Simulation summary

| compound | case | method | remark | lower limit of log_10[R_uptake(Cu(111))/R_uptake(Si₃N₄)] at 150 °C | lower limit of log_10[R_uptake(Cu(111))/R_uptake(Si₃N₄)] at 350 °C | upper end of the range of log10(rate on Cu(111) / rate on Si₃N₄) for uptake at 150 °C | upper end of the range of log10(rate on Cu(111) / rate on Si₃N₄) for uptake at 350 °C |
|---|---|---|---|---|---|---|---|
| bare Cu(111) versus amorphous Si3N4 with 4.3 NH2 and 4.3 NH per nm² | initial uptake of HfCl4 after the inhibitor pivalic acid (100 Pa; a layer with a one-molecule gap in each cell wherever it stays), precursor at 10 Pa | transition-state theory on optB88-vdW//r²SCAN+rVV10 (no better than guessing on published processes) | r2SCAN+rVV10 missed its lab check on sticking probabilities; first steps on ideal surfaces, not a film's selectivity; one patch of a glass that a learned potential made; the limits are for a further step that takes 1 s or no time; the slab has a lower form; this approach missed its lab check on selectivity; uptake on Cu(111) is rough; uptake on Si3N4 is rough | 0.0 | 7.3 | 11.7 | 9.7 |